DFT results

According to r2SCAN, orthorhombic Ca3MgO4 (Cmmm) has a crystallographic density Dx of 3.41 g/cm³, an E_compound − E_competing phases of 85 meV per atom and an energy of cohesion of 5.49 eV per atom.
At the r2SCAN level, monoclinic AlTiNbO6 (Pc) shows a crystallographic density Dx of 4.69 g/cm³, an E_compound − E_competing phases of 32 meV per atom and an energy of cohesion of 6.65 eV per atom.
According to r2SCAN, trigonal Pt2Ag (P-3m1) has a crystallographic density Dx of 17.49 g/cm³, an E_compound − E_competing phases of 33 meV per atom, an energy of cohesion of 4.76 eV per atom and a Fermi-level density of states of 0.94 per eV per atom.
At the r2SCAN level, cubic CaMg (Pm-3m) shows a crystallographic density Dx of 1.71 g/cm³, an E_compound − E_competing phases of 18 meV per atom, an energy of cohesion of 1.98 eV per atom and a Fermi-level density of states of 0.78 per eV per atom.
According to r2SCAN, monoclinic Li2Mg3Cl8 (C2/m) has a crystallographic density Dx of 2.23 g/cm³, an E_compound − E_competing phases of 14 meV per atom and an energy of cohesion of 3.56 eV per atom.
At the r2SCAN level, AlCr2S4 (Fd-3m) shows a crystallographic density Dx of 3.40 g/cm³, an E_compound − E_competing phases of 28 meV per atom, an energy of cohesion of 4.27 eV per atom and a Fermi-level density of states of 0.42 per eV per atom.
At the r2SCAN level, tetragonal Ba2OTe (P4/nmm) shows a crystallographic density Dx of 5.37 g/cm³, an E_compound − E_competing phases of -46 meV per atom and an energy of cohesion of 4.78 eV per atom.
According to r2SCAN, hexagonal AlZr4N3 (P6_3/mmc) has a crystallographic density Dx of 6.34 g/cm³, an E_compound − E_competing phases of 22 meV per atom, an energy of cohesion of 6.67 eV per atom and a Fermi-level density of states of 0.24 per eV per atom.
At the r2SCAN level, face-centered cubic Sm shows a crystallographic density Dx of 7.37 g/cm³ and a Fermi-level density of states of 1.24 per eV per atom. Experimentally, Sm (phase not stated) has a density of 7.54 g/cm³ (one of several solid forms).
At the r2SCAN level, tetragonal LaCuGa3 (I4mm) shows a crystallographic density Dx of 7.17 g/cm³, an E_compound − E_competing phases of -33 meV per atom, an energy of cohesion of 3.88 eV per atom and a Fermi-level density of states of 0.32 per eV per atom.
According to r2SCAN, half-Heusler NbCoSb has a crystallographic density Dx of 8.64 g/cm³, an E_compound − E_competing phases of 159 meV per atom, an energy of cohesion of 4.76 eV per atom and a Fermi-level density of states of 1.14 per eV per atom. Measurements on it find a density of 8.844 g/cm³ (half-Heusler, polycrystal, from lattice constant, hot pressed at 900 C, X-ray density).
At the r2SCAN level, monoclinic Ir2O5 (C2/c) shows a crystallographic density Dx of 10.41 g/cm³, an E_compound − E_competing phases of 64 meV per atom, an energy of cohesion of 4.82 eV per atom and a Fermi-level density of states of 0.40 per eV per atom.